Computed values

Compound & Symmetry & System & Theory & Remark & Result \\
\hline
reaction Ir(cod)* + O* → Ir(cyclo[CCH2CH2CHCHCH2CH2CH])* + OH* on Ir(111) & - & cod: 1,5-cyclooctadiene & RPBE//rev-vdW-DF2 & - & activation barrier from reactants adsorbed at infinite separation 1.44 eV \\
zinc(II) oxide & - & Ag atom occupying a Zn lattice site, charge 0, spin 1/2, about C3v symmetry, nucleus: Zn with 4 O at 1.96 to 2.00 Å, 3.26 Å from the atom with the most spin, mean of 3 alike & PBEsol on HSE06 geometries & - & C_Q(⁶⁷Zn) 7.47 MHz; Voronoi atomic spin population ρ 0.006 electrons \\
AlN, layered hexagonal, buckling suppressed by constraint, Y dopant on 41.7% of cation sites & - & no applied stress, one SQS realization with cell contents Al28Y20N48 & LDA & not checked against measurements & energy relative to the wurtzite phase 124.5 meV per formula unit \\
the reaction CH2CH* → C2H2* + H* on Si-terminated hexagonal MoSi2(10-11) & - & - & optB88-vdW//rev-vdW-DF2 & the same calculation in rev-vdW-DF2 missed its lab check; the saddle has no imaginary mode on a rigid slab; the barrier may be too low, as DFT didn't follow the whole path & barrier height from the adsorbed reactant to the transition state 0.84 eV \\
Ba-doped polar orthorhombic HfO2 (Pca2₁) with Ba on 3.12% of cation sites and charge-compensating vacancies on 1.56% of O sites & - & (001) film, ε_xx = ε_yy = 0%, single SQS cell (Hf31BaO63) & LDA & not checked against measurements & lattice constant a 5.202 Å; b-axis length 4.979 Å; unit-cell edge c 5.023 Å \\
monoclinic hafnia & - & In atom occupying a Hf lattice site, ground-state configuration in each charge state & HSE06 & not checked against measurements & ΔE_form at ε_vol = -1.5% (hydrostatic), q = -1, E_F at VBM 76 meV; ΔE_form at ε_vol = +1.5% (hydrostatic), q = -1, E_F at VBM -64 meV; E_form(ε_biax = -2%) − E_form(ε_biax = 0), (001) plane, q = -1, E_F = E_V 172 meV; E_form(ε_biax = +2%) − E_form(ε_biax = 0), (001) plane, q = -1, E_F = E_V -142 meV; ΔE^f (q = -1, E_F = E_v, σ ∥ [100], ε = -1%) 54 meV; ΔE^f (q = -1, E_F = E_v, σ ∥ [100], ε = +1%) -55 meV \\
Ta & Im-3m & Mn migration by the vacancy mechanism, path: the lowest for long-range travel, on Ta's site, paired with a vacancy of Ta & PBEsol & this method missed its lab check & lowest principal value of the migration dipole tensor, P_saddle − ⟨P_ground⟩ with the ground state averaged over its orientations (positive when it dilates the lattice) 3.7 eV; second-largest eigenvalue of the migration dipole tensor P_sad − ⟨P_gs⟩, ground state averaged over its orientations, positive sign for dilation 3.7 eV; largest principal value of the saddle-point elastic dipole tensor relative to the orientationally averaged ground-state dipole tensor (positive for lattice expansion) 5.5 eV \\
bare tetragonal SrTiO3(001), SrO-ended & - & etch step *OH + *OH → *O + H2O(g) (H2O forming from OH and a neighbouring OH; once the site has reacted with 2 HCl), 1.21 nm² cell & r²SCAN+rVV10 & not checked against measurements; a higher saddle may lie on the way; the initial surface may have a lower form; the product is barely a minimum; the saddle covers only a later part of the step; the saddle covers only part of the step & barrier for the reverse step, starting from the adsorbed products 0.01 eV \\
aqueous cleavage of the Si-Si bond of SiH(OSiH3)(SiH3)-SiH3 (a cluster model of silicon's native oxide) by water & - & extra explicit H2O: 3, medium: pure water, path: associative, not the lowest found & PBE0-D3(BJ)/SMD//B3LYP-D4 & this method missed its lab check & activation free energy at 25 °C (largest rise from the reactants or any earlier minimum) 106.4 kJ mol⁻¹ \\
Al atom inserted into amorphous W50Si20N30 & - & geometry-optimized from the largest cavities, site average & r2SCAN & a learned potential made the glass & electrons lost by Al at the lowest-barrier hop's transition state (Bader analysis) 2.03 e; atomic volume of Al from Bader analysis, saddle point of the easiest hop 5.5 Å³; magnetic moment of Al at the saddle point of the lowest-barrier hop 0.0 Bohr magnetons; Al nearest-neighbor distance in the transition state of the easiest hop 2.08 Å \\
gaseous Cr(PF3)⁻ & - & sextet, anion of: (trifluorophosphine)chromium & PBE0-D3(BJ)//ωB97X-D3(BJ) & - & electronic energy of the octet relative to the sextet 0.22 eV \\
Pca2₁ Hf0.5Zr0.5O2 with 12.5% C on the cation sites & - & fully relaxed, one Hf14Zr14C4O64 special quasirandom structure (SQS), single-domain, x_1 along the long axis and x_3 along P, with P referenced to fluorite & HSE06 & not checked against measurements & elastic tensor component C11 265 GPa; elastic tensor component C22 298 GPa; elastic tensor component C33 318 GPa; elastic tensor component C23 101 GPa; elastic tensor component C13 84 GPa; elastic tensor component C12 100 GPa \\
amorphous SiO2 with 4.1 OH/nm² & - & reaction O-H* + Zr(NMe2)4 → O-Zr(NMe2)3* + HNMe2 (Zr(NMe2)4 = tetrakis(dimethylamido)zirconium) at a full inhibitor layer of (dimethylamino)trimethylsilane (bound by SiMe3(NMe2) + H* → SiC3H9* + C2H7N; 2.8 per nm²), 1.45 nm² supercell, gas pressure 10 Pa & transition-state theory on optB88-vdW//r²SCAN+rVV10 & not checked against measurements; one patch of a glass that a learned potential made; the slab has a lower form; with estimated vibrations & base-10 logarithm of the per-site net rate in s⁻¹ at 150 °C, assuming no competing reactions -13.4; base-10 logarithm of the per-site net rate in s⁻¹ at 250 °C, assuming no competing reactions -12.1; base-10 logarithm of the per-site net rate in s⁻¹ at 350 °C, assuming no competing reactions -11.1 \\
amorphous In-Ga-Zn oxide (In:Ga:Zn = 2:2:1) & - & In atom (bonded to 6 O; 2.49 Å from the defect) at interstitial H (charge +1; as a hydroxyl; nearest metals Ga at 2.4 Å, In at 2.5 Å, Zn at 2.8 Å, Ga at 2.9 Å and In at 3.4 Å) & HSE06 on r²SCAN geometries & such values missed their lab check, which had only other elements; a learned potential made the glass & ¹¹⁵In quadrupolar coupling constant C_Q 313 MHz \\
0.5 ML O(3-fold hollow)/Mo(110)-(2×1) & - & surface Mo atom (bonded to 2 O and 10 Mo, and to O of the adsorbate; 1.1 Å below the adsorbate-free surface's top heavy atom) beside intact adsorbed W(CO)6, coverage 0.89 × 10¹⁴ cm⁻² & r²SCAN on r²SCAN+rVV10 geometries & at best metastable, as a reacted form is lower & ground-state Bader charge of Mo 0.68 e; atoms-in-molecules (AIM) charge on Mo with the core vacancy present and its charge counted 0.22 e \\
a-InGaZnO (In:Ga:Zn = 1:3:6) & - & O atom (bonded to 1 In, 1 Ga and 2 Zn; 2.31 Å from the defect) at an O vacancy (charge +2; the missing O was bonded to 2 In, 1 Ga and 1 Zn; nearest metals In at 2.0 Å, Zn at 2.2 Å, Ga at 2.3 Å, In at 2.7 Å and Zn at 3.3 Å) & r2SCAN & such values missed their lab check; a learned potential made the glass; includes a lasting rearrangement of the glass & ¹⁷O C_Q -1.54 MHz; electric field gradient asymmetry parameter 0.66 \\
the first transition state in the aqueous cleavage of the Si-Si bond of Si(OSiH3)(SiH3)(OH)-SiH3 (a cluster model of silicon with oxygen) by OH⁻ & - & 3 further explicit waters, etchant at 1 mol/L, associative path; at this point: Si-O forms and H transfer & ωB97M-V/SMD//B3LYP-D4 & - & Si-Si WBO (bond to leaving group) 0.91; q_IAO(central Si) 1.09 e; IAO partial charge of the leaving silicon atom 0.32 e; Wiberg bond order (WBO) of the forming silicon–oxygen bond 0.08 \\
RuAl (CsCl prototype), Σ5 (210)[001] symmetric tilt GB, Al on Ru site & - & a single antisite in a boundary cell of area 1.19 nm² & RPBE & not checked against measurements & E_seg,min (from a substitutional site in bulk RuAl, negative if bound) -1.57 eV \\
dissociative electron ionisation of isolated SiH3OO to SiH3O⁺ + O + 2e⁻ (cation rearranged) & - & parent molecule: silylperoxyl radical & PBE0-D3(BJ)//ωB97X-D3(BJ) & not checked against measurements & minimum energy thermochemically required for the reaction at 0 K 8.95 eV \\
low-density amorphous InGaZnO4 (5.24 g/cm³) & - & In atom (with a share of the trapped electrons; neighbours O at 2.11, 2.15 and 2.18 Å; nearest metal Zn at 2.60 Å; 2.73 Å from the defect) at interstitial H (charge -1; as a hydroxyl; nearest metals Ga at 2.5 Å, Zn at 2.5 Å, In at 2.7 Å, Zn at 3.0 Å and In at 3.1 Å) & HSE06 on r²SCAN geometries & such values missed their lab check, which had only other elements; a learned potential made the glass; it may ionize in a larger cell; metals trap two of the electrons, and in HSE06 such forms are almost never as stable as charge +1; includes a lasting rearrangement of the glass; the sign means little, as η is near 1 & ¹¹⁵In quadrupolar coupling constant C_Q 317 MHz; electric field gradient asymmetry parameter 0.97 \\
(2×1) Si(100) with one fluorine atom chemisorbed on each atom of the surface dimers & - & etch step (*Si)2(*SiF)SiF + ClF(g) → (*Si)(*SiF)SiF2 + *SiCl (ClF breaking the Si-Si back bond), A_cell = 1.18 nm² & transition-state theory on RPBE//r²SCAN+rVV10 & r2SCAN+rVV10 missed its lab check on barriers; a lower path may exist & log base 10 of the number of barrier crossings per second per open site from the gas at 25 °C and 1 Torr -8.6; log base 10 of the number of barrier crossings per second per open site from the gas at 250 °C and 1 Torr -3.7; log base 10 of the number of barrier crossings per second per open site from the gas at 600 °C and 1 Torr -0.9 \\
SiHCl2 adsorbed at the Ni-terminated (100) face of δ-Ni2Si, with axes b < a < c & - & - & rev-vdW-DF2 & - & net QTAIM charge on the adsorbate -0.03 e; work function shift on adsorption at 1 adsorbate per 1.05 nm² 0.16 eV; ω_max of the adsorbate (harmonic) 1564 cm^-1 \\
orthorhombic Rh2Si & Pnma, #62 & Si excess of 0.2 at.% & RPBE + transition-state theory with r²SCAN vibrations & the same calculation in r2SCAN missed its lab check on diffusion in compounds; a lower path may exist & activation energy for net-transport (not tracer) diffusion of Si along the b axis at 300 °C 1.18 eV; log₁₀(D_b / cm² s⁻¹) for net Si transport at 100 °C (non-tracer) -22.6; log₁₀(D_b / cm² s⁻¹) for net Si transport at 300 °C (non-tracer) -17.0; log₁₀(D_b / cm² s⁻¹) for net Si transport at 400 °C (non-tracer) -15.5 \\
Al & Fm-3m & interstitial F, most stable site, F next to 4 Al & r2SCAN & - & smallest ħω of the three localized F modes in a rigid host lattice 27 meV; F vibrational energy ħω (middle of three modes, frozen host lattice) 27 meV; vibrational quantum hν of F in a rigid host (stiffest of three modes) 27 meV \\
aluminum nitride & P6_3mc, #186 & ordered alloy with Cd on 1 of 8 Al sites, WZ structure, P3m1 Al7CdN8 cell, charge state q = 0, (10-10)[-12-10] shear loading, other σ_ij = 0 & PBEsol & the magnetic moment jumps along the path & true stress in shear at 1.4% strain 1.13 GPa; true stress in shear at 3.5% strain 2.83 GPa; true stress in shear at 7% strain 5.54 GPa; true stress in shear at 10.5% strain 7.98 GPa; true stress in shear at 14% strain 10.4 GPa; true stress in shear at 17.5% strain 12.3 GPa \\
gaseous Zn(tmeda)Cl2 & - & from the crystal with space group P21/c, 4 formula units per primitive cell & rev-vdW-DF2 & - & dipole moment μ 8.17 D; lowest vibrational frequency in the harmonic approximation 37 cm^-1; average Zn–Cl bond length 2.189 Å; average Zn–N bond length 2.186 Å \\
elementary step cyclo[C(CH(CH3)2)CHCHC(CH3)(O)CHCH]* + O* -> cyclo[C(CH(CH3)2)CHCC(CH3)(O)CHCH]* + OH* on the Ru(10-15) surface & - & - & RPBE//rev-vdW-DF2 & not checked against measurements & energy of reaction with all species adsorbed separately 0.60 eV \\
fragmentation of an isolated Co(CO)3(NO) molecule into Co(CO)2(NO)⁻ and CO upon electron attachment & - & - & ωB97M-V//ωB97X-D3(BJ) & not checked against measurements; spin-contaminated & minimum energy thermochemically required for the reaction at 0 K -0.36 eV \\
silicon (001)-2x1 passivated with chlorine except at the sites involved & - & reaction Br* + H* → HBr(g) (recombinative desorption) at the two atoms of one dimer (Ge-Br and Ge-H), A_cell = 2.36 nm² & HSE06-D3(BJ)//r²SCAN+rVV10 with a ωB97M-V cluster correction & not checked against measurements & reaction energy to the separated products 2.34 eV; reaction energy (to the adsorbed products, before desorption) 1.63 eV; energy cost of releasing the product molecule from the surface into the gas phase 0.71 eV \\
SrZrO3 (perovskite, 8 f.u. cell, 4 Ba in place of Sr) & - & one quasi-random cell, stress-free, space group Pmm2, pseudocubic axes a ≤ b ≤ c, single domain at 0 K and fixed strain & r²SCAN+rVV10 with PBEsol's Born charges and ε∞ & this method missed its lab check; a very soft mode makes the permittivity uncertain along one axis & Tr(ε_static)/3 45.7; zero-frequency relative permittivity along a 51.4; total (electronic + ionic) dielectric constant along b 44.5; c-axis static dielectric constant 41.2 \\
gas-phase dissociative ionization e⁻ + In(MeCp)Me → In(MeCp) + CH3⁺ + 2 e⁻ & - & - & r²SCAN-D4//ωB97X-D3(BJ) & not checked against measurements & minimum energy thermochemically required for the reaction at 0 K 10.37 eV \\
Ga-doped, O-deficient tetragonal Hf0.5Zr0.5O2 (P42/nmc) with Ga on 6.25% of cation sites and compensating vacancies on 1.56% of O sites & - & lattice-matched to the polar phase's (001) plane under 0% biaxial strain, own minimum-energy orientation, cation disorder from a single Hf15Zr15Ga2O63 SQS & HSE06 on r²SCAN+rVV10 geometries & not checked against measurements; the tetragonal cell is distorted, and is tetragonal only on average & E_HOMO − E_HOMO(polar Pca2_1 film), anion-aligned -0.12 eV; conduction band edge relative to that of the polar Pca21 film, with levels aligned at the anions 0.49 eV \\